Computed values

Crystal & Space group & System & Method & Remark & Result \\
\hline
4H-CSi & P6$_{3}$mc & aluminum-on-silicon substitution (Al$_{Si}$) & HSE06 & shallow levels aren't counted & highest stable charge 0 e; lowest stable charge -1 e \\
LaAl3O6 & C2/c & (10-1) surface, ending in Al over 2 O, from the bulk band edges & r2SCAN & - & ionization energy 7.02 eV \\
beta-AuTi$_{3}$ & - & (100) slab, Ti$_{2}$Au termination above Ti & r2SCAN & - & work function 4.35 eV \\
BiScO3 & R3c & N on O's site & r2SCAN with HSE06 band edges & further charges may be stable & zero phonon line (electron capture at charge 0) 2.94 eV; relaxation energy (electron capture at charge 0) 0.90 eV; mean phonon energy (electron capture at charge 0) 48 meV; lower bound on the Huang Rhys factor (electron capture at charge 0) 18.8; classical barrier to nonradiative capture (electron capture at charge 0) 1.16 eV; emission peak if radiative (electron capture at charge 0) 2.04 eV \\
GeRb$_{2}$S$_{3}$ & C2/m & (20$\bar{1}$) slab, Rb termination above S, from the bulk band edges & HSE06 & - & electron affinity 1.72 eV \\
HgZn3Te4 & Pmn21 & V on Zn's site, site 2a at 0 0.83 0.5, in the growth that favours it most & r2SCAN+rVV10 with HSE06 band edges & further charges may be stable & formation energy with Fermi level at valence band top (charge +2) 0.86 eV; formation energy with Fermi level at valence band top (charge +1) 0.38 eV; formation energy with Fermi level at valence band top (charge 0) 1.12 eV; formation energy with Fermi level at valence band top (charge -1) 2.89 eV; formation energy with Fermi level at valence band top (charge -2) 5.18 eV \\
SrTiO3 & - & Cl migration by the interstitial mechanism, tetragonal, charge +1 & CCSD(T) embedded in RPA+ & In earlier runs, with structures that HSE06 relaxed itself, its barrier was 1.65 eV, so r2SCAN's may not suit this or the later methods; this method missed its lab check & migration barrier (in all three dimensions) 1.67 eV \\
HfS$_{2}$ & P6$_{3}$/mmc & nitrogen-on-sulfur substitution (N$_{S}$), in the growth regime where the defect forms most readily & r2SCAN+rVV10 with HSE06 band edges & further charges may be stable & formation energy with Fermi level in mid gap 1.23 eV \\
fluorite CaF$_{2}$ & - & vacancy-lanthanum pair (Va$_{F}$–La$_{Ca}$) & PBE0 & - & binding energy (positive if they attract) (La_Ca(+1) + v_F(0) → La_Ca–v_F(+1)) 0.11 eV; binding energy (positive if they attract) (La_Ca(+1) + v_F(-1) → La_Ca–v_F(0)) 0.96 eV; binding energy (positive if they attract) (La_Ca(0) + v_F(-1) → La_Ca–v_F(-1)) 0.65 eV \\
Ag$_{0.254}$Cu$_{0.746}$ & Fm$\bar{3}$m & random mixed crystal & r2SCAN & - & mixing energy 91.6 meV/atom; interaction parameter 0.484 eV per shared site; density 9.56 g/cm³; volume above Vegard's law 1.7 % \\
huntite-type B$_{4}$Fe$_{3}$NdO$_{12}$ & - & (11$\bar{2}$3) slab, O termination above half a layer of O, Nd, half a layer of B, half a layer of O, O, BO, half a layer of Fe and O and, on the other side, 2 O termination above B, half a layer of Fe, O, half a layer of O, Fe, half a layer of B, O, half a layer of O and O & r2SCAN+U & - & mean surface energy 1.02 J/m²; filled surface states above valence top 0.62 eV; empty surface states below conduction bottom 0.57 eV; mean tensile surface stress averaged over directions 1.0 N/m \\
Sr6NiRh & C2/m & - & r2SCAN+rVV10 & - & magnetic moment 0.01 μB per atom \\